r2SCAN on r2SCAN+rVV10 geometries gives a surface Mo atom (bonded to 10 Mo, and to 2 C of the adsorbate; level with the adsorbate-free surface's top heavy atom; one of 3 alike) beside intact adsorbed benzaldehyde on clean Mo(110) (coverage 0.89 × 10¹⁴ cm⁻²) a Bader atomic charge q(Mo) in the electronic ground state of 0.33 e and a final-state Bader charge of Mo, including the core-hole charge of -0.13 e.
rev-vdW-DF2 predicts that C in place of one Si atom in the top plane of the Ni/Si-terminated NiSi(111) surface (axes b < a < c, C relaxes off the site) has a h_C above the clean-surface top atomic plane of 0.15 Å, a C off-centering distance of 2.01 Å, a distance between C and the closest Si atom of 1.81 Å, a distance between C and the closest Ni atom of 1.98 Å, a Bader effective charge of C of -1.82 e and a maximum displacement of the host atoms of 0.82 Å.
PBEsol + Boltzmann transport predicts that fcc Ir(100) with one adsorbed H atom per cell (118 Å² surface cell) (remark: the same calculation in r2SCAN missed its lab check) has a complement of the specularity parameter, 1 - p (0 for specular scattering) of 0.312, a (ρ_film − ρ0)·t/2 for a thick film with two identical surfaces of 2.29 μΩ cm nm, a diffuse electron scattering cross section per defect of 5.8 Å² and a rise in ρd above the clean-surface value, normalised to one defect per nm² of 0.42 μΩ cm nm.
r2SCAN+rVV10 gives EtI adsorbed on TiN(111), with a full layer of NH in the places of the next N (not dissociated, surface concentration 1.08E14 cm-2) (remark: an idealized termination) a shortest non-bonded adsorbate I to surface H distance of 3.02 Å, a largest I-C bond length change upon adsorption of 0.008 Å, a largest C-H bond length change upon adsorption of 0.002 Å and a largest C-C bond length change upon adsorption of 0.000 Å.
r2SCAN gives a Zn atom (bonded to 4 O; 3.61 Å from the defect) at interstitial H (charge -1; as a hydroxyl; nearest metals Zn at 2.3 Å, Ga at 2.3 Å, Ga at 2.5 Å, Ga at 3.2 Å and Zn at 3.3 Å) in gallium zinc oxide (amorphous, 1 Ga per 1 Zn) (remark: such values missed their lab check; a learned potential made the glass; it may ionize in a larger cell; metals trap two of the electrons, and in HSE06 such forms are almost never as stable as charge +1; includes a lasting rearrangement of the glass; the sign means little, as η is near 1) a ⁶⁷Zn quadrupolar coupling constant C_Q of -39.1 MHz and an EFG asymmetry parameter η of 0.94.
scalar-relativistic PBE0 predicts that the isolated neutral As–Tc diatomic system (for the lowest-energy unrestricted determinant found) (remark: unlike r2SCAN's) has a net number of unpaired electrons at 0.3 Å of 2 and a net number of unpaired electrons at 1.3 Å of 0.00.
r2SCAN+rVV10 gives GaN (wurtzite), Dy content 4.17% of cation sites (σ = 0, single SQS configuration, Ga46Dy2N48) a mean in-plane Born effective charge of Ga (plane normal to c) of 2.65 e, an average cc component of the Born effective charge tensor of Ga of 2.77 e, a mean in-plane Born effective charge of Dy (plane normal to c) of 3.08 e, an average cc component of the Born effective charge tensor of Dy of 3.35 e, a mean in-plane Born effective charge of N (plane normal to c) of -2.66 e and an average cc component of the Born effective charge tensor of N of -2.80 e.
HSE06 gives a Mo_Ge center in rutile germanium(IV) oxide (most favourable atomic arrangement for each defect charge) (remark: the supercell may bias an open shell's anisotropy; not checked against measurements) a Fermi level above EV at which the stable charge state changes between +1 and 0, for a hydrostatic volume change of -1.5% of 2.484 eV, a Fermi level above EV at which the stable charge state changes between +1 and 0, for a hydrostatic volume change of +1.5% of 2.425 eV, a CTL (+1/0) referenced to the valence band edge, -2% in-plane biaxial strain on (001) of 2.535 eV, a CTL (+1/0) referenced to the valence band edge, +2% in-plane biaxial strain on (001) of 2.429 eV, a defect level E(+1/0) − Ev, uniaxially stressed along [100] to -1% strain of 2.467 eV and a defect level E(+1/0) − Ev, uniaxially stressed along [100] to +1% strain of 2.452 eV.
DD-r2SCAN predicts that a N_O center in indium gallium zinc oxide (InGaZnO4) (P2/m) (ordered cations, at the O site with nearest neighbours 2 Ga + 2 Zn (d_avg = 2.03 Å), spin moment 1 μB in the 0 charge state and 0 μB in the -1 charge state) (remark: such values missed their lab check) has a Franck–Condon shift dFC in charge state 0, from the geometry of charge state -1 of 1.18 eV, an electron–phonon coupling strength (Huang–Rhys factor) in charge state 0, from the geometry of charge state -1 of 40, an accepting-mode phonon energy ħΩ for charge state 0, along the 0/-1 configuration coordinate of 25 meV, a Franck–Condon shift dFC in charge state -1, from the geometry of charge state 0 of 1.27 eV, an electron–phonon coupling strength (Huang–Rhys factor) in charge state -1, from the geometry of charge state 0 of 39 and an accepting-mode phonon energy ħΩ for charge state -1, along the 0/-1 configuration coordinate of 29 meV.
r2SCAN+rVV10 predicts that a free-standing (001) film of 6 cation layers cut from tetragonal (P42/nmc) Hf0.5Zr0.5O2 (indexed on a 3.6 × 3.6 × 5.2 Å cell, Hf and Zr in alternate planes, with 1 H2O taken up on each face per 26 Å² cell) (remark: not checked against measurements; the film left that phase as it relaxed, and what it became depends on the search; sensitive to the arrangement of H) has an effective CN in cation plane 1, counted from the surface of higher vacuum energy of 6.1, an effective CN in cation plane 2, counted from the surface of higher vacuum energy of 6.6, an effective CN in cation plane 3, counted from the surface of higher vacuum energy of 6.7, an effective CN in cation plane 4, counted from the surface of higher vacuum energy of 6.7, an effective CN in cation plane 5, counted from the surface of higher vacuum energy of 6.6 and an effective CN in cation plane 6, counted from the surface of higher vacuum energy of 6.2.
HSE06 ΔSCF on r2SCAN geometries gives the Ge_Al–O_i complex in alpha-aluminum(III) oxide (R-3c) (charge -1, atom: O with 3 Al at 1.87 to 2.13 Å, 1 Ge at 1.88 Å and 4 O at 2.15 to 2.42 Å, part of the defect) (remark: such values missed their lab check) a ΔEB(O 1s) relative to the perfect crystal of -1.44 eV.
PBEsol gives the crystal surface cut parallel to the (9 9 -2) plane of wolfram (W) (Im-3m) (miscut from (110), without reconstruction) (remark: not checked against measurements) a surface energy γ of 3.80 J/m².
DD-r2SCAN predicts that an As_Ga center in zinc blende gallium monoarsenide (F-43m) (most favourable atomic arrangement for each defect charge) has a relaxation volume ΔV_rel of the +1 charge state, Fermi energy at the valence band edge of 8.5 Å3, a defect relaxation volume in charge state +1 at EF = E_CBM of 26.8 Å3, a biaxial strain coefficient of the formation energy ((001) plane, tensile strain positive) in charge state +1, Fermi energy at the valence-band maximum of -46 meV/% and a dE^f/dε under [110] uniaxial tension, charge state +1, EF = EV of -22 meV/%.
r2SCAN+rVV10 predicts that Al0.83Sc0.17N (wurtzite), Ga content 8.33% of cation sites (σ = 0, single SQS configuration, Al36Sc8Ga4N48) has a cell volume normalized per cation site of 22.05 Å3, a c/a lattice parameter ratio of 1.577 and a ū (cell-averaged internal parameter) of 0.3860.
B2GP-PLYP-D3(BJ)//ωB97X-D3(BJ) gives the gas-phase dissociative ionization e⁻ + NbO(OMe)3 → NbO(OMe)2 + OCH3⁺ (rearranged) + 2 e⁻ (remark: not checked against measurements) a 0 K thermochemical threshold energy of 11.87 eV.
CCSD(T)//ωB97X-D3(BJ) predicts that the gas-phase dissociative ionization e⁻ + PH2(iPr) → PH2 + iPr⁺ + 2 e⁻ (remark: not checked against measurements) has a 0 K thermochemical threshold energy of 10.25 eV.
r2SCAN predicts that an O atom (bonded to 2 In and 1 Ga; 3.95 Å from the defect) at interstitial H (charge -1; as a hydroxyl; nearest metals Zn at 2.3 Å, Ga at 2.5 Å, Zn at 2.6 Å, In at 2.8 Å and Zn at 2.9 Å) in non-crystalline In–Ga–Zn oxide with [In]:[Ga]:[Zn] = 4:2:3 (remark: not checked against measurements; a learned potential made the glass; it may ionize in a larger cell; metals trap two of the electrons, and in HSE06 such forms are almost never as stable as charge +1; includes a lasting rearrangement of the glass; without the cell's charged background, about 0.2 eV higher per unit of positive charge; with the core hole its sign may differ) has an initial-state oxygen 1s core-electron binding energy minus its mean value in the film without defects of -0.55 eV and an O 1s binding energy shift without final-state effects, relative to the same atom in the absence of the defect of -0.28 eV.
r2SCAN with HSE06 band edges + a hydrogenic model with r2SCAN's band mass gives a B_Ge center in zinc blende GeSi (remark: this method missed its lab check) a (0/−1) defect level above the top of the valence band of 0.03 eV and a (0/−1) defect level below the bottom of the conduction band of 1.06 eV.
r2SCAN on HSE06 geometries gives the B_Si–Cr_i complex in elemental silicon-I (charge +1, spin 2, about Cs symmetry, nucleus: Si with 1 B at 2.19 Å, 3 Si at 2.38 to 2.45 Å and 1 Cr at 2.61 Å, 2.61 Å from the atom with the most spin) (remark: the isotropic part lacks core polarization) a ²⁹Si Fermi contact term of 4.72 MHz and an axial spin-dipolar term b of the ²⁹Si A-tensor (A∥ = a_iso + 2b) of -1.72 MHz.
r2SCAN predicts that Co at the Σ5 (210)[001] symmetric tilt grain boundary in fcc Rh (one solute atom per 0.81 nm²) (remark: not checked against measurements; the host has moments that may be an artifact) has a FS segregation energy with the solute in its most stable site on either fracture surface, substitutional site in bulk Rh as zero (negative = bound) of -0.43 eV.
r2SCAN+rVV10 gives t-phase HfO2 (P42/nmc) doped with 3.12% Al (cation-site basis) and 1.56% F (anion-site basis) (σ = 0, single SQS configuration, Hf31AlO63F) (remark: not checked against measurements; the tetragonal cell is distorted, and is tetragonal only on average; the atoms moved further after the cell was relaxed, which leaves some stress) a Hill average of the bulk modulus, KH of 206 GPa and an isotropic aggregate shear modulus, (GV + GR)/2 of 76 GPa.
PBEsol gives the band of the rock of CH3 bonded to N (mixed with the rock of CH3 bonded to C; the lower in wavenumber of 2 such; 4 modes per cell) at the reacting site before the step O-H* + O-Hf(NEtMe)3* → (O)2Hf(NEtMe)2* + HNEtMe (earlier: Hf(NEtMe)4 binds at O-H and loses NEtMe as HNEtMe) on OH-terminated amorphous SiO2 (4.1 OH nm⁻²) (in-plane cell area of 1.5 nm²) (remark: not checked against measurements; one small patch, and a learned potential made the glass; rough, from few k-points) an absolute IR intensity A per cell (E ∥ surface, both directions summed) of 9.8 km/mol.
PBEsol predicts that NiAs-type CuSn (P63/mmc) (r2SCAN structure) has an average carrier speed at the Fermi level of 12.3 ×10⁵ m/s.
HSE06 ΔSCF on r2SCAN geometries predicts that an In atom (with a share of the trapped electrons; neighbours O at 2.07, 2.09, 2.09 and 2.31 Å; nearest metal Ga at 2.79 Å; 1.86 Å from the defect) at an O vacancy (charge 0; the missing O was bonded to 3 In and 1 Ga; nearest metals Ga at 1.6 Å, In at 1.9 Å, In at 2.4 Å, In at 2.5 Å and In at 3.7 Å) in indium gallium oxide (amorphous, 3 In per 1 Ga) (remark: not checked against measurements; a learned potential made the glass) has an In 3d core-level binding energy shift relative to the In average in the defect-free film of -0.32 eV.
RPBE on r2SCAN+rVV10 geometries predicts that V (single atom) / free-standing pristine 1L 1H-WS2 (remark: the same calculation in r2SCAN+rVV10 missed its lab check) has a saddle-point energy for permeation relative to the free atom of 1.63 eV.
scalar-relativistic ωB97M-V predicts that an isolated pair of neutral Ru and In atoms (lowest electronic state found, head-on collision, by centre-of-mass energy) (remark: not checked against measurements) has an apsis of the collision at 1000 eV of 0.703 Å and an apsis of the collision at 3000 eV of 0.505 Å.
r2SCAN+rVV10 gives HF adsorbed on bare RuAl(110) (coverage 1.00 per nm², reacted: split into F (on Al and Ru) and H (on Ru), 1 F-H bond opened) (remark: this method missed its lab check; other products may be lower) a reactive chemisorption energy, gas-phase reference (negative = exothermic) of -1.82 eV.
rev-vdW-DF2 predicts that the reaction 3 Rh(acac)3(g) + 4 SiH3N(CH3)2(g) → Rh3Si4(s) + 4 CH3NCH2(g) + 9 CH3CCH(g) + 63/8 CH2CO(g) + 9/4 CO2(g) + 8 H2(g) + 45/8 H2O(g) (acac: acetylacetonate) (remark: this method missed its lab check, putting depositions too far uphill) has a ΔE_elec of reaction of 28.53 eV, a ΔG at 200 °C with each gas at 1 bar of 3.21 eV, a ΔG at 300 °C with each gas at 1 bar of -1.43 eV and a ΔG at 400 °C with each gas at 1 bar of -6.04 eV.
r2SCAN+rVV10 on rescaled r2SCAN geometries predicts that hydrogen trapped by the molybdenum vacancy in trimolybdenum silicide (Mo3Si) (Pm-3n) (H coordination: 3 Mo + 1 Si) (remark: not checked against measurements) has a binding energy of interstitial hydrogen to the vacancy excluding ZPE (positive for attraction) of 1.06 eV and a H–vacancy binding energy (relative to interstitial H, positive for attraction, with r2SCAN ZPE correction) of 1.12 eV.
LC-ωPBE-D3(BJ)/SMD//B3LYP-D4 with no outer waters predicts that the aqueous conversion of [RuF2(OH)3(H2O)]²⁻ (octahedral, doublet) to [RuF2(OH)3]²⁻ (square pyramidal, quartet) (balanced by liquid water) (remark: not checked against measurements) has a standard free energy change ΔG° at 25 °C of 27.1 kJ/mol.
r2SCAN+rVV10 gives wurtzite GaN with Zn on 16.7% of the cation sites and Sn on 16.7% of the cation sites (stress-free, one quasi-random Ga32Zn8Sn8N48 cell, single domain) (remark: not checked against measurements) a piezoelectric stress coefficient e33 of 0.95 C m⁻², a piezoelectric stress coefficient e31 of -0.50 C m⁻², a piezoelectric stress coefficient e15 of -0.34 C m⁻² and an e31,f of -0.76 C m⁻².
HSE06 (relaxed in HSE06) gives V_O in a-Ga-Zn-O (Ga:Zn = 1:2) (156-atom supercell, sample 2) (remark: a learned potential made the glass; not checked against measurements; the RPA puts such levels lower in energy; corrected for the glass's own relaxation) an energy separation EC − ET for the +2/0 transition between the lowest-energy sites of the two charge states of -0.13 eV.